DFT results

1. NiPdSi2 (Pmn2_1, orthorhombic), substitutional Zn impurity at the Si site (Zn_Si) (site 2 of 2), sublattice concentration 1/16: PBEsol density of states within about 0.4 eV of the Fermi level 0.283 states/eV per atom
2. WSnTe4 (P-6m2, hexagonal): rev-vdW-DF2 density of states within about 0.4 eV of the Fermi level 0.403 states/eV per atom
3. TiTaCN (R3m), O substituting for N, 25% O: PBEsol density of states within about 0.4 eV of the Fermi level 0.320 states/eV per atom
4. MoTiN2 (P-6, hexagonal): SCAN (remark: doubtful) density of states within about 0.4 eV of the Fermi level 0.205 states/eV per atom
5. SnVTe4 (P2/m, monoclinic): r²SCAN+rVV10 density of states within about 0.4 eV of the Fermi level 0.636 states/eV per atom, largest spin moment on one atom 1.721 μB
6. ordered Sn0.125Ge0.625Si0.25 (P3m1, trigonal), neutral Sn-on-Ge antisite (Sn_Ge) (next to 4 Si), 32-atom simulation cell: PBEsol density of states within about 0.4 eV of the Fermi level 0.101 states/eV per atom
7. ReHfSi (P-62m, hexagonal): AM05 density of states within about 0.4 eV of the Fermi level 0.292 states/eV per atom
8. ordered Hf0.5Ti0.5Si1.5Ge0.5 (Cm, monoclinic), substitutional Mo impurity at the Ti site (Mo_Ti) (site 1 of 2), sublattice concentration 1/4: optB88-vdW density of states within about 0.4 eV of the Fermi level 0.383 states/eV per atom
9. MoN (P6_3/mmc, hexagonal), neutral vacancy on the Mo sublattice (V_Mo) (site 2 of 2), 32-atom simulation cell: PBE+rVV10L density of states within about 0.4 eV of the Fermi level 0.385 states/eV per atom
10. Al6CuAg (Pmmm, orthorhombic): vdW-DF (remark: doubtful) density of states within about 0.4 eV of the Fermi level 0.301 states/eV per atom
11. CoPd3 (Pm-3m): PBE density of states within about 0.4 eV of the Fermi level 1.438 states/eV per atom, spin polarisation near the Fermi level -62.52 %, largest spin moment on one atom 2.051 μB; vs expt.: CoPd3 (phase not stated): ordered moment = 1.92 μB (for Co, neutron diffraction)
12. HfTiN2 (P4/mmm): AM05 density of states within about 0.4 eV of the Fermi level 0.399 states/eV per atom
13. Cu, neutral Cu vacancy (V_Cu), 27-atom simulation cell: PBE+D3(BJ) density of states within about 0.4 eV of the Fermi level 0.285 states/eV per atom
14. WRbKCl6 (F-43m, cubic), substitutional Bi impurity at the W site (Bi_W), sublattice concentration 1/4: AM05 density of states within about 0.4 eV of the Fermi level 0.650 states/eV per atom
15. α-Rh2As: r²SCAN+rVV10 density of states within about 0.4 eV of the Fermi level 0.367 states/eV per atom
16. rock-salt SnAs, substitutional Ge impurity at the As site (Ge_As), sublattice concentration 1/16: WC density of states within about 0.4 eV of the Fermi level 0.396 states/eV per atom
17. InSb (Pa-3): PBE density of states within about 0.4 eV of the Fermi level 0.179 states/eV per atom
18. ZrAs2 (Pnma): PBE density of states within about 0.4 eV of the Fermi level 0.190 states/eV per atom
19. Al4NiTi (Amm2, orthorhombic): PBEsol density of states within about 0.4 eV of the Fermi level 0.499 states/eV per atom
20. C15 Al2Ca: WC density of states within about 0.4 eV of the Fermi level 0.517 states/eV per atom
21. AlB2-type TaB2 (P6/mmm, hexagonal), substitutional Nb impurity at the Ta site (Nb_Ta), doped with 12.5% niobium: WC density of states within about 0.4 eV of the Fermi level 0.315 states/eV per atom
22. Ti2HfC3 (P-3m1, trigonal): AM05 density of states within about 0.4 eV of the Fermi level 0.159 states/eV per atom
23. VFeCoGe (F-43m), Ta substituting for V, 1 in 8: PBE density of states within about 0.4 eV of the Fermi level 0.676 states/eV per atom, net spin moment of the cell 15.76 μB, largest spin moment on one atom 1.148 μB
24. VTiSiGe (Cm, monoclinic): LDA density of states within about 0.4 eV of the Fermi level 0.690 states/eV per atom